Simulation summary

Q: What does HSE06 hybrid DFT give for the (As_Te + As_Te) complex in zinc-blende CdTe [#216] (remark: a lower state of As_Te–As_Te(-1) may be missing)?
A: The binding energy of the complex for (As_Te–As_Te)^{1-} formed from As_Te^{1-} + As_Te^{0} (positive if bound) is 0.12 eV.

Q: What does r2SCAN meta-GGA give for the (As_Ge + P_Ge) complex in diamond-cubic Ge [#227]?
A: The binding energy of the complex for (As_Ge–P_Ge)^{2+} formed from As_Ge^{1+} + P_Ge^{1+} (positive if bound) is -0.58 eV.

Q: What does PBE0 give for the (Ge_Zr + F_i) complex in monoclinic ZrO2 [#14] (remark: Ge_Zr–F_i can rearrange into a lower defect; the host may rearrange around F_i(0); F_i can rearrange into a lower defect)?
A: The binding energy of the complex for (Ge_Zr–F_i)^{0} formed from Ge_Zr^{0} + F_i^{0} (positive if bound) is 0.58 eV.

Q: What does r2SCAN meta-GGA give for the (N_O + Va_O) complex in hafnon (HfSiO4)?
A: The binding energy of the complex for (N_O–Va_O)^{3+} formed from N_O^{1+} + Va_O^{2+} (positive if bound) is -0.17 eV, the binding energy of the complex for (N_O–Va_O)^{2+} formed from N_O^{0} + Va_O^{2+} (positive if bound) is 0.48 eV, the binding energy of the complex for (N_O–Va_O)^{1+} formed from N_O^{1-} + Va_O^{2+} (positive if bound) is 1.15 eV, the binding energy of the complex for (N_O–Va_O)^{1-} formed from N_O^{1-} + Va_O^{0} (positive if bound) is 0.31 eV and the binding energy of the complex for (N_O–Va_O)^{3-} formed from N_O^{1-} + Va_O^{2-} (positive if bound) is -0.48 eV.

Task: estimate the PBE0 result for the (Mg_Si + P_Si) complex in α-quartz SiO2.
Answer: binding energy of the complex for (Mg_Si–P_Si)^{0} formed from Mg_Si^{1-} + P_Si^{1+} (positive if bound) 1.91 eV and binding energy of the complex for (Mg_Si–P_Si)^{1-} formed from Mg_Si^{2-} + P_Si^{1+} (positive if bound) 2.74 eV

Task: estimate the PBE0 result for the (Be_Ga + Sn_Ga) complex in β-Ga2O3 [#12].
Answer: binding energy of the complex for (Be_Ga–Sn_Ga)^{1+} formed from Be_Ga^{0} + Sn_Ga^{1+} (positive if bound) 0.13 eV and binding energy of the complex for (Be_Ga–Sn_Ga)^{0} formed from Be_Ga^{1-} + Sn_Ga^{1+} (positive if bound) 0.51 eV

Task: estimate the HSE06 hybrid DFT result for the (Va_O + Va_O) complex in rutile SnO2 (remark: v_O–v_O(+4) may not be converged).
Answer: binding energy of the complex for E_F at the VBM (positive if bound) -0.91 eV

Q: What does r2SCAN meta-GGA give for the (B_Si + P_Si) complex in 4H-SiC [#186]?
A: The binding energy of the complex for (B_Si–P_Si)^{0} formed from B_Si^{1-} + P_Si^{1+} (positive if bound) is 0.50 eV.

Q: What does HSE06 hybrid DFT give for the (F_O + N_O) complex in rhombohedral perovskite LaAlO3 (remark: the host may rearrange around F_O–N_O(+2))?
A: The binding energy of the complex for (F_O–N_O)^{2+} formed from F_O^{1+} + N_O^{1+} (positive if bound) is 0.08 eV.

Q: What does HSE06 hybrid DFT give for the (Ca_Hf + Ti_Hf) complex in m-HfO2 (remark: the host may rearrange around Ca_Hf–Ti_Hf(+1); the host may rearrange around Ca_Hf(0))?
A: The binding energy of the complex for (Ca_Hf–Ti_Hf)^{1+} formed from Ca_Hf^{0} + Ti_Hf^{1+} (positive if bound) is 0.53 eV.

Task: estimate the r2SCAN meta-GGA result for La on Hf's site next to Sc on Hf's site in HfZrO4 [Pc] (an ordered alloy).
Answer: binding energy of the complex for (La_Hf–Sc_Hf)^{2-} formed from La_Hf^{1-} + Sc_Hf^{1-} (positive if bound) -0.08 eV

Task: estimate the HSE06 hybrid DFT result for the (O_F + Y_Ca) complex in α-CaF2 (remark: the host may rearrange around O_F–Y_Ca(+2); the host may rearrange around O_F(+1)).
Answer: binding energy of the complex for (O_F–Y_Ca)^{2+} formed from O_F^{1+} + Y_Ca^{1+} (positive if bound) -0.45 eV

Task: estimate the HSE06 hybrid DFT result for B on Ga's site next to interstitial N in wurtzite GaN [P63mc].
Answer: binding energy of the complex for E_F at the VBM (positive if bound) 1.76 eV, binding energy of the complex for E_F at midgap (positive if bound) 1.13 eV, binding energy of the complex for E_F at the CBM (positive if bound) 1.64 eV and binding energy of the complex for neutral pair from neutral constituents (positive if bound) 1.53 eV

Q: What does HSE06 hybrid DFT give for the (Mg_C + C_i) complex in cubic diamond (C) (remark: Mg_C–C_i(+2) has rearranged away from the named sites)?
A: The binding energy of the complex for (Mg_C–C_i)^{2+} formed from Mg_C^{1+} + C_i^{1+} (positive if bound) is 7.85 eV.

Task: estimate the HSE06 hybrid DFT result for Ti on In's site next to interstitial H in bixbyite In2O3 [Ia-3].
Answer: binding energy of the complex for Fermi level at the host's own trapped hole's level (positive if bound) -0.24 eV, binding energy of the complex for E_F at midgap (positive if bound) -0.24 eV, binding energy of the complex for E_F at the CBM (positive if bound) -0.24 eV and binding energy of the complex for neutral pair from neutral constituents (positive if bound) -0.24 eV

Q: What does HSE06 hybrid DFT give for the (Si_Ga + Va_O) complex in InGaZnO4 (indium gallium zinc oxide) [#10] (ordered alloy structure)?
A: The binding energy of the complex for (Si_Ga–Va_O)^{3+} formed from Si_Ga^{1+} + Va_O^{2+} (positive if bound) is -0.23 eV and the binding energy of the complex for (Si_Ga–Va_O)^{1+} formed from Si_Ga^{1+} + Va_O^{0} (positive if bound) is 0.32 eV.

Task: estimate the PBE0 result for the (Cl_O + Ge_Al) complex in alpha-Al2O3 [#167].
Answer: binding energy of the complex for (Cl_O–Ge_Al)^{2+} formed from Cl_O^{1+} + Ge_Al^{1+} (positive if bound) -0.59 eV, binding energy of the complex for (Cl_O–Ge_Al)^{0} formed from Cl_O^{1+} + Ge_Al^{1-} (positive if bound) 1.19 eV and binding energy of the complex for (Cl_O–Ge_Al)^{1-} formed from Cl_O^{1+} + Ge_Al^{2-} (positive if bound) 1.99 eV

Task: estimate the HSE06 hybrid DFT result for the (S_Si + C_i) complex in diamond cubic Si [#227] (remark: S_Si–C_i can rearrange into a lower defect).
Answer: binding energy of the complex for E_F at the VBM (positive if bound) 1.14 eV

Task: estimate the HSE06 hybrid DFT result for the (C_S + Nb_Mo) complex in 2H-MoS2.
Answer: binding energy of the complex for (C_S–Nb_Mo)^{1-} formed from C_S^{0} + Nb_Mo^{1-} (positive if bound) -0.19 eV and binding energy of the complex for (C_S–Nb_Mo)^{2-} formed from C_S^{1-} + Nb_Mo^{1-} (positive if bound) -0.74 eV

Q: What does r2SCAN meta-GGA give for Ga on Ge's site next to interstitial H in rutile GeO2 [P42/mnm]?
A: The binding energy of the complex for (Ga_Ge–H_i)^{0} formed from Ga_Ge^{1-} + H_i^{1+} (positive if bound) is 0.60 eV.

Task: estimate the r2SCAN meta-GGA result for S on N's site next to interstitial H in BN [F-43m] (remark: S_N–H_i(+2) is lower with its parts further apart).
Answer: binding energy of the complex for (S_N–H_i)^{2+} formed from S_N^{1+} + H_i^{1+} (positive if bound) -1.16 eV

Task: estimate the r2SCAN meta-GGA result for the (Va_Zn + Va_Zn) complex in wurtzite ZnO (remark: the host may rearrange around v_Zn–v_Zn(-1)).
Answer: binding energy of the complex for (Va_Zn–Va_Zn)^{1-} formed from Va_Zn^{1-} + Va_Zn^{0} (positive if bound) 0.10 eV

Q: What does HSE06 hybrid DFT give for Li on Al's site next to O on N's site in wurtzite AlN [P63mc]?
A: The binding energy of the complex for (Li_Al–O_N)^{1+} formed from Li_Al^{0} + O_N^{1+} (positive if bound) is 0.97 eV, the binding energy of the complex for (Li_Al–O_N)^{0} formed from Li_Al^{1-} + O_N^{1+} (positive if bound) is 1.54 eV and the binding energy of the complex for (Li_Al–O_N)^{1-} formed from Li_Al^{2-} + O_N^{1+} (positive if bound) is 2.12 eV.

Task: estimate the HSE06 hybrid DFT result for the (Be_In + Si_In) complex in ZB InP.
Answer: binding energy of the complex for E_F at the VBM (positive if bound) 0.21 eV, binding energy of the complex for E_F at midgap (positive if bound) 0.21 eV, binding energy of the complex for E_F at the CBM (positive if bound) 0.21 eV and binding energy of the complex for neutral pair from neutral constituents (positive if bound) 1.56 eV